Simulation summary

borophosphosilicate glass with a 3:2:14 molar ratio of boron to phosphorus to silicon (model composition Si28B6P4O75), reaction B-O + H2O → B-OH + H-O of one molecule with one B-O bond, attack on the B of one BO3 unit, at a 1.36 Å bond selected for a low-lying product, leaving O shared by 1 B and 1 Si at an angle of 149° by r2SCAN on r2SCAN+rVV10 geometries (remark: barely checked against measurements; the glass is a bond-switching model; probably about 0.2 eV too low, to judge by coupled cluster on molecules) => transition-state energy (relative to the free gas and the empty glass) 0.84 eV, activation barrier (from the molecule's lowest state beside the bond) 1.25 eV
low-density non-crystalline InGaZnO4 (mass density 5.24 g/cm³), Zn atom (bonded to 4 O; 3.73 Å from the defect) at interstitial H (charge -1; as a hydroxyl; nearest metals Ga at 2.5 Å, In at 2.6 Å, Zn at 2.8 Å, In at 3.0 Å and In at 3.1 Å) by HSE06 on r2SCAN geometries (remark: such values missed their lab check; a learned potential made the glass; metals trap two of the electrons, and in HSE06 such forms are almost never as stable as charge +1) => quadrupole coupling C_Q of ⁶⁷Zn 20.9 MHz
chlorinated monoclinic HfO2(-111), with 9.2 Cl per nm², reaction Hf* + 4 Cl* + 3 HNMe2(g) → Hf vacancy + HfCl(NMe2)3(g) + 3 HCl(g) at a top Hf atom (originally bonded to 4 O and 3 Cl), 1.31 nm² cell by rev-vdW-DF2//r2SCAN+rVV10 (remark: r2SCAN+rVV10 missed its lab check on which materials etch; includes the strain of a crowded layer; may include a rearrangement of the surface) => overall reaction energy per atom removed 3.26 eV
CH3N(CH3)CH2C(CH2)O(ads) → CH3N(CH3)CHC(CH2)O(ads) + H(ads) on Ni-terminated δ-Ni2Si(100) (axes b < a < c) by RPBE//rev-vdW-DF2 => activation barrier from the adsorbed reactant 0.90 eV
Σ5 (210) symmetric tilt grain boundary about the [001] axis in L12 Al3Sc, with S substituting for Sc, solute coverage 0.89 atoms/nm² by LAK + Landauer transport (remark: the same calculation in r2SCAN missed its lab check on pure metals' clean boundaries; may not be converged) => specific resistance added to the clean boundary's 0.4 fΩ m², specific resistance 1.96 fΩ m², mean electron reflection probability 53.0 %, Landauer conductance per area 0.2701 ×10¹⁵ S/m²
bare Si(100) in the p(2×2) buckled-dimer reconstruction, O atom (bonded to H and C, and to Si of the surface) of intact adsorbed EtOH, coverage = 0.85/nm2 by r2SCAN on r2SCAN+rVV10 geometries => Bader charge of O (ground state) -1.29 e, Bader charge of O (with the core hole, counting its charge) -0.94 e, adsorbate's gain of Bader electrons with the core hole (which overstates the charge transfer) 0.26
CHCHCHCHCHO* → CHCHCCHCHO* + H* on Ru(0001) by r2SCAN+rVV10//rev-vdW-DF2 (remark: the same calculation in rev-vdW-DF2 missed its lab check) => activation barrier from the adsorbed reactant 0.21 eV
S substituting for Ni at the coincidence interface of NiAl(110) with bcc Ta(110), area per solute 0.70 nm², surface cell ratio 2:3, relative rotation 0°, residual Ta strain 0.1% / 0.1% by DFT (r2SCAN) (remark: not checked against measurements; an idealized interface, with no sites tried inside the Ta; the conductor would break within itself first) => free-surface segregation energy from a substitutional site in bulk NiAl (negative if bound) (solute on the Ta fracture surface) -5.23 eV
a-InGaZnO (In:Ga:Zn = 1:3:2), O atom (bonded to 2 In and 1 Ga at 1.90 to 2.22 Å), non-defective cell, melt-quench realization 2 by r2SCAN with semicore states (remark: such values missed their lab check; a learned potential made the glass) => quadrupole coupling C_Q of ¹⁷O 5.16 MHz
4H-SiC/SiO2 heterostructure formed on the polar faces, C atom (bonded to 1 C at 1.73 Å and 4 Si at 1.88 to 1.92 Å; 2.7 Å from the defect's centre; 1.4 Å into the 4H-SiC from the interface at the Si face (0001) of 4H-SiC) at interstitial H (charge +1; 0.6 Å into the amorphous SiO2 from the interface at the Si face (0001) of 4H-SiC) in a stack by PBEsol ΔSCF on HSE06 geometries (remark: atoms' shifts narrowly missed their lab check; one small model of the interface) => core-level C 1s binding-energy shift (relative to the same atom without the defect) 2.74 eV, initial-state part of the C 1s shift (relative to the same atom without the defect) 2.93 eV, final-state (screening) part of the C 1s shift (relative to the same atom without the defect) -0.19 eV
bixbyite In2O3 (Ia-3), interstitial O next to interstitial O, in its lowest form at each charge by hybrid DFT (HSE06) (remark: not checked against measurements) => lowest principal value of the elastic dipole (positive if it expands the crystal) (charge -2, Fermi level at the valence band top) 17.2 eV, middle principal value of the elastic dipole (positive if it expands the crystal) (charge -2, Fermi level at the valence band top) 20.2 eV, highest principal value of the elastic dipole (positive if it expands the crystal) (charge -2, Fermi level at the valence band top) 21.6 eV
reaction of the SiO2 model cluster Si(OH)F2-OSiH3 with OH⁻ and N(CH3)4⁺ in water that breaks the Si–O bond, 3 more waters included explicitly, 1 mol dm⁻³ etchant with its components already associated, proceeds associatively by PBE0-D3(BJ)/SMD//B3LYP-D4 (remark: this method missed its lab check; the change with temperature is unreliable) => log10 of the Eyring rate per bond in s⁻¹ (80 °C, 1 mol/L of preassociated etchant) 4.0